Calculated properties

## tetragonal hafnium germanate (HfGeO4) [P-4m2], at the lattice parameters of HfSnO4
LDA results
theoretical band-gap energy: 0.4 eV

## hexagonal SnZnS2 [P-6m2]
HSE06@PBE results
theoretical band-gap energy: 1.4 eV